crystal	space group	method	net magnetic moment μ [Bohr magnetons per atom]
WNi₉Pt₂	Immm	r2SCAN meta-GGA	0.42
AcTh2Ru3	Pmmn	r2SCAN meta-GGA	0.00